First-principles data

VZnBi [I4/mmm]
functional: PET-MAD-S 1.6 (machine-learned potential)
bulk modulus: 86 GPa

Ti4ZrFe5 [P4/mmm]
functional: MACE-MPA-0 (machine-learned potential)
bulk modulus: 172 GPa

SrCu2PbSb2 [P-3m1]
functional: DFT-PBEsol
bulk modulus: 58 GPa

BaMgLa2O5 [Immm]
functional: DFT-PBEsol
bulk modulus: 117 GPa

BiOF [R-3m], on the lattice of HoOF
functional: DFT-r2SCAN
bulk modulus: 233 GPa

CsUF6 [R-3]
functional: DFT-PBEsol
bulk modulus: 11 GPa

cubic HgTe [F-43m]
functional: DFT-PBEsol
bulk modulus: 42 GPa
experiment: bulk modulus = 43 GPa (zincblende)

TiV2Fe [Immm]
functional: MACE-MPA-0 (machine-learned potential)
bulk modulus: 170 GPa

wurtsalt ZnZrN2 [P3m1]
functional: DFT-r2SCAN
bulk modulus: 193 GPa

Sc4NiAu2Ga [R-3m]
functional: DFT-HSE06
bulk modulus: 105 GPa

FePd2Au [R-3m]
functional: PET-OMat-S (machine-learned potential)
bulk modulus: 149 GPa

CdHfN2 [P3m1]
functional: PET-OMAD-S+D3(BJ) (machine-learned potential)
bulk modulus: 187 GPa

Pb2NbIrO6 [Fm-3m]
functional: DFT-r2SCAN
bulk modulus: 200 GPa

CoNi2Pb [P4/mmm]
functional: SevenNet-l3i5 (machine-learned potential)
bulk modulus: 137 GPa

Ge5Si5C4 [R3m]
functional: MACE-MPA-0 (machine-learned potential)
bulk modulus: 103 GPa

Au2In2SnSb [R3m]
functional: DFT-HSE06
bulk modulus: 70 GPa

BaCa3Pd6Cu2 [R3m]
functional: MACE-MPA-0 (machine-learned potential)
bulk modulus: 72 GPa

KSbTe2 [R3m]
functional: DFT-r2SCAN
bulk modulus: 29 GPa

Mo4HfSiN2 [P-6m2]
functional: SevenNet-0 (machine-learned potential)
bulk modulus: 146 GPa

Ca2IrAlO6 [C2/m]
functional: MACE-MPA-0 (machine-learned potential)
bulk modulus: 164 GPa

PtNi2CuTi4 [P4mm]
functional: MACE-MPA-0 (machine-learned potential)
bulk modulus: 140 GPa

LaPd6Bi [P4/mmm]
functional: DFT-PBEsol
bulk modulus: 142 GPa

YPt2Al [P63/mmc]
functional: DFT-PBEsol
bulk modulus: 143 GPa

Pd2Ge3 [P63/mmc]
functional: DFT-PBEsol
bulk modulus: 121 GPa